First-principles data

In the lab, MoS2 (P63/mmc) shows an electron affinity of 4 eV. Within HSE06@PBE, a nanosheet of 3R-MoS2 (space group #160) (4-layer stack) (remark: doubtful) is found to have a CBM depth below vacuum of 4.1 eV. an orthorhombic TiSiO4(1 0 0) slab (space group #31) (5.6 Å thick film) was studied in PBE (remark: doubtful: a label or description may not fit the structure that was computed), where its CBM depth below vacuum equals 4.8 eV. an orthorhombic YScInN3(0 1 0) slab (space group #44) (7.0 Å thick film) was studied in LDA, where its CBM depth below vacuum equals 2.9 eV. A nanosheet of HfSnMoS6 was studied in AM05, where its CBM depth below vacuum equals 5.4 eV. The (100) surface of MgTaNbO6 (space group P-421m) (9.5 Å film) was studied in PBE, where its CBM depth below vacuum equals 4.9 eV. Measurements on PbTe (Fm-3m) find an electron affinity of 4.6 eV. Within r2SCAN, a rock salt PbTe(1 1 0) slab (space group #225) (4.6 Å thick film) is found to have a CBM depth below vacuum of 3.6 eV. Within PBEsol, the (11-20) surface of Ga5PAs4 (space group R3m) (7.9 Å film) is found to have a CBM depth below vacuum of 4.1 eV. Within HSE06@PBE, the (11-20) surface of MgZnSSe (space group P3m1) (4.1 Å film) is found to have a CBM depth below vacuum of 3.0 eV. A nanosheet of MgAl2H8 was studied in PBE, where its CBM depth below vacuum equals 3.2 eV. Within PBE+D3(BJ), a nanosheet of monoclinic HfS3 (space group #11) (2-layer stack) is found to have a CBM depth below vacuum of 4.8 eV. When CdTe (F-43m) is measured, the electron affinity is 4.28 eV (p-type). a CdTe(1 1 0) slab (11.4 Å thick film) was studied in PBEsol, where its CBM depth below vacuum equals 4.0 eV. Within PBEsol, an orthorhombic CsNC(0 1 0) slab (space group #38) (17.2 Å thick film) is found to have a CBM depth below vacuum of 1.6 eV.